Calculated properties

- Ba3As (R-3m), (11-20) surface, 9.2 Å film: hybrid DFT (HSE06) computed band gap 0.00 eV